a-InGaZnO (In:Ga:Zn = 2:3:1), O atom (bonded to 2 Ga and 1 Zn; 2.84 Å from the defect) at an O vacancy holding two H (charge +2; as one H on metal and a hydroxyl; the missing O was bonded to 1 In and 2 Ga; nearest metals Ga at 1.9 Å, In at 2.1 Å, Ga at 2.5 Å, In at 3.1 Å and Ga at 3.5 Å); HSE06 on r2SCAN geometries (remark: such values missed their lab check; a learned potential made the glass); C_Q (e²qQ/h) of ¹⁷O: 5.80 MHz
InGaZnO$_{4}$ in the amorphous state, O atom (bonded to 2 In, 1 Ga and 1 Zn; 2.39 Å from the defect) at an O vacancy (charge +2; the missing O was bonded to 1 In, 1 Ga and 2 Zn; nearest metals Zn at 2.2 Å, Zn at 2.4 Å, Ga at 2.5 Å, In at 2.6 Å and Ga at 3.5 Å); DFT (r2SCAN) (remark: such values missed their lab check; a learned potential made the glass); C_Q (e²qQ/h) of ¹⁷O: -3.26 MHz; quadrupolar asymmetry parameter η$_{Q}$: 0.83
amorphous In-Ga-O with In:Ga = 2:1, O atom (bonded to 3 In and 1 Ga; 3.55 Å from the defect) at interstitial H (charge -1; as a hydroxyl; nearest metals In at 2.1 Å, In at 2.4 Å, In at 2.4 Å, In at 2.7 Å and In at 2.8 Å); HSE06 on r2SCAN geometries (remark: such values missed their lab check; a learned potential made the glass; the structure isn't a minimum in HSE06; it may ionize in a larger cell; metals trap two of the electrons, and in HSE06 such forms are almost never as stable as charge +1); C_Q (e²qQ/h) of ¹⁷O: 1.51 MHz
amorphous In-Zn oxide (In:Zn = 2:1), O atom (bonded to 2 In and 2 Zn at 1.94 to 2.19 Å), defect-free, quenched sample 3; LAK on r2SCAN geometries (remark: such values missed their lab check; a learned potential made the glass); C_Q (e²qQ/h) of ¹⁷O: 1.45 MHz
a-InGaZnO (In:Ga:Zn = 1:4:1), O atom (bonded to 1 In, 2 Ga and 1 Zn at 1.82 to 2.52 Å), defect-free, melt-quenched sample 4; r2SCAN with semicore states (remark: such values missed their lab check; a learned potential made the glass; the sign means little, as η is near 1); C_Q (e²qQ/h) of ¹⁷O: 4.23 MHz
amorphous In-Ga-O with In:Ga = 1:2, O atom (bonded to 1 In and 2 Ga; 2.97 Å from the defect) at an O vacancy (charge +2; the missing O was bonded to 1 In and 3 Ga; nearest metals Ga at 1.8 Å, Ga at 2.3 Å, In at 2.8 Å, Ga at 3.2 Å and Ga at 3.5 Å); DFT (r2SCAN) (remark: such values missed their lab check; a learned potential made the glass); C_Q (e²qQ/h) of ¹⁷O: 3.87 MHz; quadrupolar asymmetry parameter η$_{Q}$: 0.85
amorphous In-Ga oxide (In:Ga = 1:5), O atom (bonded to 3 Ga; 2.91 Å from the defect) at an O vacancy (charge +2; the missing O was bonded to 1 In and 2 Ga; nearest metals Ga at 2.4 Å, Ga at 2.6 Å, In at 2.6 Å, In at 3.0 Å and Ga at 3.1 Å); LAK on r2SCAN geometries (remark: such values missed their lab check; a learned potential made the glass; includes a lasting rearrangement of the glass); C_Q (e²qQ/h) of ¹⁷O: 5.77 MHz
amorphous In-Ga-Zn oxide (In:Ga:Zn = 2:1:1), O atom (bonded to 2 In and 1 Ga; to 3 In and 1 Ga without the defect; 1.73 Å from the defect) at interstitial H (charge -1; as a hydroxyl; nearest metals Ga at 2.4 Å, In at 2.5 Å, Ga at 2.7 Å, Zn at 2.7 Å and In at 2.7 Å); HSE06 on r2SCAN geometries (remark: such values missed their lab check; a learned potential made the glass; metals trap two of the electrons, and in HSE06 such forms are almost never as stable as charge +1; includes a lasting rearrangement of the glass); C_Q (e²qQ/h) of ¹⁷O: -3.84 MHz
a-InGaZnO (In:Ga:Zn = 3:2:1), O atom (bonded to 2 In, 1 Ga and 1 Zn at 2.01 to 2.19 Å), defect-free, melt-quenched sample 5; r2SCAN with semicore states (remark: such values missed their lab check; a learned potential made the glass); C_Q (e²qQ/h) of ¹⁷O: -2.89 MHz
amorphous Ga-Zn-O with Ga:Zn = 1:5, O atom (bonded to 4 Zn; 3.83 Å from the defect) at interstitial H (charge -1; as H on metal; nearest metals Zn at 1.6 Å, Zn at 1.7 Å, Zn at 3.1 Å, Zn at 3.5 Å and Ga at 3.5 Å); LAK on r2SCAN geometries (remark: such values missed their lab check; a learned potential made the glass; usually not the lowest form at this charge; includes a lasting rearrangement of the glass; the sign means little, as η is near 1); C_Q (e²qQ/h) of ¹⁷O: 2.27 MHz
amorphous In-Ga-Zn oxide (In:Ga:Zn = 10:1:1), O atom (bonded to 5 In at 2.17 to 2.56 Å), defect-free, quenched sample 5; r2SCAN with semicore states (remark: such values missed their lab check; a learned potential made the glass); C_Q (e²qQ/h) of ¹⁷O: 2.72 MHz
amorphous Ga-Zn-O with Ga:Zn = 2:1, O atom (bonded to 2 Ga and 2 Zn; 3.24 Å from the defect) at interstitial H (charge +1; as a hydroxyl; nearest metals Zn at 2.3 Å, Ga at 2.4 Å, Zn at 2.8 Å, Ga at 3.0 Å and Ga at 3.1 Å); HSE06 on r2SCAN geometries (remark: such values missed their lab check; a learned potential made the glass); C_Q (e²qQ/h) of ¹⁷O: 2.82 MHz
a-InGaZnO (In:Ga:Zn = 2:1:3), O atom (bonded to 1 In and 2 Zn; 3.90 Å from the defect) at interstitial H (charge +1; as a hydroxyl; nearest metals In at 2.5 Å, In at 2.6 Å, Ga at 2.6 Å, Zn at 2.7 Å and In at 2.7 Å); DFT (r2SCAN) (remark: such values missed their lab check; a learned potential made the glass); C_Q (e²qQ/h) of ¹⁷O: -3.40 MHz; quadrupolar asymmetry parameter η$_{Q}$: 0.76
amorphous In-Ga-O with In:Ga = 1:1, O atom (bonded to 2 In and 1 Ga; to 1 In and 2 Ga without the defect; 2.62 Å from the defect) at interstitial H (charge +1; as a hydroxyl; nearest metals In at 2.5 Å, In at 2.6 Å, In at 2.7 Å, Ga at 2.8 Å and Ga at 2.8 Å); DFT (r2SCAN) (remark: such values missed their lab check; a learned potential made the glass; includes a lasting rearrangement of the glass); C_Q (e²qQ/h) of ¹⁷O: 5.20 MHz; quadrupolar asymmetry parameter η$_{Q}$: 0.40
Ga$_{2}$O$_{3}$ in the amorphous state, O atom (bonded to 3 Ga; 2.86 Å from the defect) at an O vacancy with one H 3.0 Å away (charge -1; as H on metal; the missing O was bonded to 3 Ga; the metals nearest to the vacant site are Ga at 1.5 Å, Ga at 1.8 Å, Ga at 2.3 Å, Ga at 3.2 Å and Ga at 3.5 Å); HSE06 on r2SCAN geometries (remark: such values missed their lab check; a learned potential made the glass; metals trap two of the electrons); C_Q (e²qQ/h) of ¹⁷O: 5.21 MHz
amorphous Ga-Zn-O with Ga:Zn = 1:1, O atom (bonded to 2 Ga and 1 Zn; to 2 Ga and 2 Zn without the defect; 3.04 Å from the defect) at an O vacancy (charge +2; the missing O was bonded to 2 Ga and 1 Zn; nearest metals Zn at 2.5 Å, Ga at 2.9 Å, Ga at 2.9 Å, Zn at 2.9 Å and Ga at 3.1 Å); DFT (r2SCAN) (remark: such values missed their lab check; a learned potential made the glass; includes a lasting rearrangement of the glass); C_Q (e²qQ/h) of ¹⁷O: 5.40 MHz; quadrupolar asymmetry parameter η$_{Q}$: 0.69
amorphous Ga-Zn oxide (Ga:Zn = 1:2), O atom (bonded to 1 Ga and 3 Zn at 1.85 to 2.07 Å), defect-free, quenched sample 4; LAK on r2SCAN geometries (remark: such values missed their lab check; a learned potential made the glass); C_Q (e²qQ/h) of ¹⁷O: 2.43 MHz
amorphous In-Zn oxide (In:Zn = 1:5), O atom (bonded to 3 In and 1 Zn; 3.41 Å from the defect) at an O vacancy (charge +2; the missing O was bonded to 1 In and 3 Zn; nearest metals Zn at 2.4 Å, Zn at 2.5 Å, Zn at 2.7 Å, Zn at 3.1 Å and In at 3.1 Å); DFT (r2SCAN) (remark: such values missed their lab check; a learned potential made the glass; includes a lasting rearrangement of the glass); C_Q (e²qQ/h) of ¹⁷O: -2.91 MHz; quadrupolar asymmetry parameter η$_{Q}$: 0.44
amorphous In-Ga oxide (In:Ga = 3:1), O atom (bonded to 4 In at 2.16 to 2.28 Å), defect-free, quenched sample 8; LAK on r2SCAN geometries (remark: such values missed their lab check; a learned potential made the glass); C_Q (e²qQ/h) of ¹⁷O: 3.32 MHz
amorphous Ga-Zn-O with Ga:Zn = 5:1, O atom (bonded to 3 Ga at 1.83 to 1.98 Å) (the higher in coupling of 2 such), defect-free, melt-quenched sample 7; LAK on r2SCAN geometries (remark: such values missed their lab check; a learned potential made the glass); C_Q (e²qQ/h) of ¹⁷O: 4.91 MHz